- bare Pd(111), surface Pd atom (bonded to 9 Pd, and to Cl of the adsorbate; level with the adsorbate-free surface's top heavy atom; one of 4 alike) beside reacted SiCl4 (split into Cl3Si (on Pd) and Cl (on Pd)), coverage 0.95 per nm²: r2SCAN ΔSCF on r2SCAN+rVV10 geometries (remark: its lab check passed, but had no case like this; other products may be lower) core-level Pd 3d5/2 binding energy (from the Fermi level, calibrated to one measured line) 335.02 eV, core-level Pd 3d5/2 binding-energy shift (relative to the substrate's own line) -0.07 eV, initial-state part of the Pd 3d5/2 shift (relative to the substrate's own line) -0.17 eV, final-state (screening) part of the Pd 3d5/2 shift (relative to the substrate's own line) 0.10 eV